compound & case & theory & remark & result \\
\hline
bare copper(111) & reaction Ru(PhEt)(Et-chd) → Ru(Et-chd)* + PhEt* (Ru(PhEt)(Et-chd) = (1-ethyl-1,4-cyclohexadiene)(ethylbenzene)ruthenium) at a full inhibitor layer of aniline (bound by aniline → C6H6N* + ½ H2; 5.4 per nm²), 1.48 nm² cell, gas at 10 Pa & transition-state theory on rev-vdW-DF2//r2SCAN+rVV10 & not checked against measurements; a higher saddle may lie on the way; a surface atom is drawn up, over an unknown barrier; from a constrained structure, not a true saddle; with estimated vibrations & Arrhenius activation energy of the reaction from the adsorbed state (250 °C) 2.78 eV; log10 of the rate constant of the reaction from the adsorbed state in s⁻¹ (250 °C) -12.7; log10 of the reverse rate constant in s⁻¹ (250 °C) 6.4; log10 of the forward rate per site in s⁻¹, ignoring the reverse reaction (250 °C) -22.7 \\
amorphous Si$_2$N$_2$O (1.7 NH$_2$/nm², 3.4 OH/nm², 3.4 NH/nm²) & reaction O-H* + Hf(MeCp)2Me(OMe) → O-Hf(MeCp)2Me* + MeOH (Hf(MeCp)2Me(OMe) = methoxo(methyl)bis(methylcyclopentadienyl)hafnium), 1.18 nm² cell, gas at 10 Pa & transition-state theory on r2SCAN+rVV10 & this method missed its lab check on sticking probabilities; its edge-sharing tetrahedra may be unusually reactive; one patch of a glass that a learned potential made; the slab has a lower form & log10 of the net rate per site in s⁻¹, ignoring competing reactions (150 °C) 2.1; log10 of the net rate per site in s⁻¹, ignoring competing reactions (250 °C) 0.9; log10 of the net rate per site in s⁻¹, ignoring competing reactions (350 °C) 0.2; log10 of the net rate per site in s⁻¹, ignoring competing reactions (450 °C) -0.4 \\
amorphous HfO2 with 6.7 OH per nm² & HfCl4 adsorbed on a full inhibitor layer of FC6H4NH2 (bound by FC6H4NH2 + OH* → C6H5NF* + H2O; 3.3 per nm²), less one molecule per cell,, 1.19 nm² cell & r2SCAN+rVV10 & one patch of a glass that a learned potential made & shortest distance from the molecule's Cl to the surface's Hf 2.81 Å; shortest distance from the molecule's Hf to an inhibitor's N 2.30 Å; shortest distance from the molecule's Hf to the surface's O 2.08 Å; height of the precursor's Hf above the undisturbed layer's top heavy atom -3.0 Å; net Bader charge of the adsorbed molecule -0.16 e \\
amorphous MoO3 with 4.1 OH per nm² (a model of molybdenum's native oxide), carrying the product of Ru(PhEt)(Et-chd) → Ru(PhEt)* + Et-chd & reaction Ru(PhEt)* + H2 → RuH(PhEt·H)*, 1.46 nm² cell, gas at 10 Pa & transition-state theory on optB88-vdW//r2SCAN+rVV10 & not checked against measurements; a lower path may exist; a structure isn't fully relaxed; an approximate top, which may be no true saddle; includes a rearrangement of the surface; its electronic state is in doubt; one patch of a glass that a learned potential made; the precursor's own reaction is doubtful; with estimated vibrations & log10 of the rate constant of the reaction from the adsorbed state in s⁻¹ (250 °C) 4.5 \\
amorphous SiO$_2$ surface bearing 4.1 OH groups per nm² & reaction O-H* + MoO2Cl2 → O-MoO2Cl* + HCl at a full inhibitor layer of (dimethylamino)dimethyl(3,3,3-trifluoropropyl)silane (bound by SiMe2(C2H4CF3)(NMe2) + H* → SiC5H10F3* + C2H7N; 2.1 per nm²), 1.45 nm² cell, gas at 10 Pa & transition-state theory on ωB97M-V//r2SCAN+rVV10 & not checked against measurements; an unconfirmed saddle; one patch of a glass that a learned potential made; the slab has a lower form; with estimated vibrations & Arrhenius activation energy of the reaction from the adsorbed state (400 °C) 0.75 eV; log10 of the rate constant of the reaction from the adsorbed state in s⁻¹ (400 °C) 6.0; log10 of the reverse rate constant in s⁻¹ (400 °C) 11.3; log10 of the reaction probability per collision (400 °C) -7.5 \\
(0001)-oriented AlN (uppermost Al sites ¾ NH$_2$, ¼ NH$_3$) with N-bound MoOF$_3$ left by HF elimination between MoOF$_4$ and a surface N-H group & reaction MoOF3* + H2 → MoHF3(OH)*, 1.00 nm² cell & rev-vdW-DF2//r2SCAN+rVV10 & not checked against measurements; the polar slab has an unscreened field; the precursor's own reaction is doubtful; the reference surface relaxed to a lower form & transition-state energy (relative to the separated reactants) 1.73 eV; reaction energy (from the separated reactants to the adsorbed products) 0.89 eV \\
β-Si3N4(0001) with 6.0 OH and 6.0 NH per nm², carrying the product of O-H* + Ru(EtCp)(dmpd) → O-Ru(EtCp)* + Hdmpd & reaction Ru(EtCp)* + H2 → RuH* + EtCpH, 1.50 nm² cell, gas at 10 Pa & transition-state theory on HSE06-D3(BJ)//r2SCAN+rVV10 & not checked against measurements; a lower path may exist; a structure isn't fully relaxed; includes a rearrangement of the surface; the product can fall back, so it assumes a further step that takes 1 s; the reference surface relaxed to a lower form; the slab has a lower form; with estimated vibrations & log10 of the net rate per site in s⁻¹, ignoring competing reactions (150 °C) -14.5; log10 of the net rate per site in s⁻¹, ignoring competing reactions (250 °C) -14.0; log10 of the net rate per site in s⁻¹, ignoring competing reactions (350 °C) -13.6; log10 of the net rate per site in s⁻¹, ignoring competing reactions (450 °C) -13.4 \\
pristine Si–Co–Si trilayer-terminated CoSi$_2$(111) & tricarbonyl(trimethylenemethane)ruthenium adsorbed, 1.10 nm² cell & optB88-vdW//r2SCAN+rVV10 & not checked against measurements; a lower, reacted state exists; includes a rearrangement of the surface; the adsorbed molecule has a nearly broken bond & molecular adsorption energy (negative if bound) -2.35 eV \\
bare tungsten(110) & triisobutylaluminium adsorbed on a full inhibitor layer of butanethiol (bound by BuSH → C4H9S* + ½ H2; 6.1 per nm²), 1.48 nm² cell, gas at 10 Pa & transition-state theory on rev-vdW-DF2//r2SCAN+rVV10 & not checked against measurements; with estimated vibrations & log10 of the equilibrium fractional coverage by the intact molecule, ignoring reactions (250 °C) -11.6 \\
4H-SiC(0001), with one H on each top Si atom & methoxo(methyl)bis(methylcyclopentadienyl)hafnium adsorbed, 0.98 nm² cell & r2SCAN+rVV10 & on the hexagonally stacked one of this polytype's two terraces & shortest distance from the molecule's H to the surface's H 2.17 Å; net Bader charge of the adsorbed molecule -0.02 e \\
wurtzite ZnO(0001) surface hydroxylated with 5.6 OH/nm² at bridging sites & reaction O-H* + Ru(dmbd)(CO)3 → O-Ru(CO)3(dmbd·H)* (Ru(dmbd)(CO)3 = tricarbonyl(2,3-dimethylbutadiene)ruthenium), 1.08 nm² cell & optB88-vdW//r2SCAN+rVV10 & r2SCAN+rVV10 missed its lab check on barriers; a lower path may exist; a lower, reacted state exists; the polar slab has an unscreened field & activation barrier (from the adsorbed state) 1.61 eV \\
bare rhodium(111) & reaction MoOCl4 → MoCl4* + O*, 0.99 nm² cell & optB88-vdW//r2SCAN+rVV10 & r2SCAN+rVV10 missed its lab check on barriers; a lower path may exist; its electronic state is in doubt; r2SCAN+rVV10's magnetism here may be an artefact & transition-state energy (relative to the separated reactants) -2.36 eV \\
bare TiN(100) surface & trihydrido(trimethylamine)aluminium adsorbed, 1.16 nm² cell, gas at 10 Pa & transition-state theory on rev-vdW-DF2//r2SCAN+rVV10 & not checked against measurements; its electronic state is in doubt & log10 of the equilibrium fractional coverage by the intact molecule, ignoring reactions (250 °C) 0.0 \\
bare ruthenium(0001) & reaction Ru(tmm)(CO)3 → C7H5O3Ru* + H* (by C-H scission; Ru(tmm)(CO)3 = tricarbonyl(trimethylenemethane)ruthenium) at a full inhibitor layer of p-toluidine (bound by toluidine → C7H8N* + ½ H2; 1.9 per nm²), 1.57 nm² cell, gas at 10 Pa & transition-state theory on rev-vdW-DF2//r2SCAN+rVV10 & not checked against measurements; no path to this product was searched; the inhibitors move aside, over an unknown barrier; with estimated vibrations & log10 of the net rate per site in s⁻¹, ignoring competing reactions (150 °C) -12.0; log10 of the net rate per site in s⁻¹, ignoring competing reactions (250 °C) -10.0; log10 of the net rate per site in s⁻¹, ignoring competing reactions (350 °C) -8.5 \\
bare iridium(111) & reaction HfCl4 → HfCl3* + Cl* at a full inhibitor layer of aniline (bound by aniline → aniline*; 1.3 per nm²), less one molecule per cell,, 1.59 nm² cell & optB88-vdW//r2SCAN+rVV10 & not checked against measurements & transition-state energy (relative to the separated reactants) -1.52 eV; activation barrier (from the adsorbed state) 0.51 eV; shift of the transition-state energy by the inhibitor (inhibited less uninhibited surface, each at its best site) -0.22 eV; reaction energy (from the separated reactants to the adsorbed products) -1.71 eV \\
bare molybdenum(110) & reaction WCl5 → WCl* + Cl* + Cl* + Cl* + Cl*, 1.12 nm² cell, gas at 10 Pa & transition-state theory on r2SCAN+rVV10 & this method missed its lab check on sticking probabilities; an upper limit; no saddle was found & log10 of the net rate per site in s⁻¹, ignoring competing reactions (150 °C) 4.1; log10 of the net rate per site in s⁻¹, ignoring competing reactions (250 °C) 4.1; log10 of the net rate per site in s⁻¹, ignoring competing reactions (350 °C) 4.0; log10 of the net rate per site in s⁻¹, ignoring competing reactions (450 °C) 4.0 \\
non-crystalline RuO$_2$ skin on Ru(0001) carrying 3.8 OH groups per nm² (native oxide of ruthenium, modelled) & HfCl4 adsorbed on a full inhibitor layer of pyridine (bound by pyridine → pyridine*; 1.9 per nm²), less one molecule per cell,, 1.57 nm² cell & transition-state theory on r2SCAN+rVV10 & not checked against measurements; a better pose may have been missed; one patch of a glass that a learned potential made; with estimated vibrations & Arrhenius activation energy of molecular desorption (250 °C) 2.65 eV; log10 of the prefactor of molecular desorption in s⁻¹ (250 °C) 18.7; log10 of the rate constant of molecular desorption in s⁻¹ (150 °C) -12.8; log10 of the rate constant of molecular desorption in s⁻¹ (250 °C) -6.8; log10 of the rate constant of molecular desorption in s⁻¹ (350 °C) -2.7 \\
Si(110), with one H on each top Si atom & reaction Si-H* + GeCl4 → Si-GeCl3* + HCl, 1.25 nm² cell & optB88-vdW//r2SCAN+rVV10 & r2SCAN+rVV10 missed its lab check on barriers & activation barrier (from the adsorbed state) 2.20 eV; transition-state energy (relative to the separated reactants) 1.76 eV \\
bare TiC(100) surface & reaction MoOCl4 → MoOCl3* + Cl*, 1.21 nm² cell, gas at 10 Pa & transition-state theory on optB88-vdW//r2SCAN+rVV10 & r2SCAN+rVV10 missed its lab check on sticking probabilities & Arrhenius activation energy of the reaction from the adsorbed state (250 °C) 0.61 eV; log10 of the rate constant of the reaction from the adsorbed state in s⁻¹ (250 °C) 7.0; log10 of the reverse rate constant in s⁻¹ (250 °C) 5.3; log10 of the forward rate per site in s⁻¹, ignoring the reverse reaction (250 °C) 4.2 \\
GaN(0001) with 0.75 ML OH + 0.25 ML H$_2$O on the surface Ga atoms & reaction O-H* + MoCl5 → O-MoCl4* + HCl, 1.05 nm² cell & HSE06-D3(BJ)//r2SCAN+rVV10 & r2SCAN+rVV10 missed its lab check on barriers; a higher saddle may lie on the way; a lower, reacted state exists; includes a surface proton's move; other bonds change too; the polar slab has an unscreened field; the slab has a lower form & activation barrier (from the adsorbed state) 1.22 eV \\
Si$_{0.5}$Ge$_{0.5}$(100)-(2×1):H (1 H per dimer atom) & MoF6 adsorbed, 1.22 nm² cell & r2SCAN+rVV10 & an electron probably moves on adsorption; one random arrangement of the alloy & change in the cell's dipole moment on adsorption (positive if its positive end points outward) -0.69 e Å; zero-point correction to the adsorption energy -0.02 eV; harmonic entropy of adsorption (250 °C, 1 bar) -131 J/(mol K) \\
bare cubic TaN(100), distorted & reaction MoCl5 → MoCl4* + Cl* at a full inhibitor layer of (dimethylamino)trimethylsilane (bound by SiMe3(NMe2) → SiC5H14N* + ½ H2; 1.9 per nm²), less one molecule per cell,, 1.54 nm² cell & r2SCAN+rVV10 & its electronic state is in doubt; the ideal slab's distortion is peculiar to this cell & reacting Mo-Cl distance at the transition state 2.98 Å; reacting Mo-N distance at the transition state 2.21 Å; reacting Cl-Ta distance at the transition state 2.63 Å \\
amorphous Al$_2$O$_3$ surface bearing 7.2 OH groups per nm² & H2 adsorbed on a full inhibitor layer of butanoic acid (bound by nPrCOOH + OH* → C4H7O2* + H2O; 4.5 per nm²), 1.11 nm² cell, gas at 10 Pa & transition-state theory on r2SCAN+rVV10 & this method missed its lab check on layers' densities and losses; one patch of a glass that a learned potential made; the reference surface relaxed to a lower form; the slab has a lower form & log10 of the equilibrium fractional coverage by the intact molecule, ignoring reactions (250 °C) -8.5 \\
pristine NiSi(010) in the Pnma setting, where b is the smallest lattice parameter & reaction Mo(CO)6 → Mo(CO)5* + CO*, 1.13 nm² cell & rev-vdW-DF2//r2SCAN+rVV10 & r2SCAN+rVV10 missed its lab check on barriers; a lower path may exist; the slab has a lower form & activation barrier (from the adsorbed state) 0.98 eV; transition-state energy (relative to the separated reactants) -0.10 eV \\
hydroxylated m-ZrO$_2$($\bar{1}$11) with 4.5 × 10¹⁴ bridging OH/cm² & reaction O-H* + Ru(acac)3 → O-Ru(acac)2* + Hacac (Ru(acac)3 = tris(acetylacetonato)ruthenium), 1.33 nm² cell, gas at 10 Pa & transition-state theory on rev-vdW-DF2//r2SCAN+rVV10 & this method missed its lab check on sticking probabilities; a lower, reacted state exists; crowded by its periodic images & Arrhenius activation energy of the reaction from the adsorbed state (250 °C) 0.95 eV; log10 of the rate constant of the reaction from the adsorbed state in s⁻¹ (250 °C) 3.2; log10 of the reverse rate constant in s⁻¹ (250 °C) 3.9; log10 of the reaction probability per collision (250 °C) -8.0 \\
amorphous WO3 with 4.1 OH per nm² (a model of tungsten's native oxide), carrying the product of O-H* + Mo(MeCp)(CO)2(NO) → O-Mo(CO)2(NO)* + MeCpH & H2 adsorbed, 1.46 nm² cell, gas at 10 Pa & transition-state theory on optB88-vdW//r2SCAN+rVV10 & not checked against measurements; includes a rearrangement of the surface; one patch of a glass that a learned potential made; the precursor's own reaction is doubtful & log10 of the equilibrium fractional coverage by the intact molecule, ignoring reactions (250 °C) -7.6 \\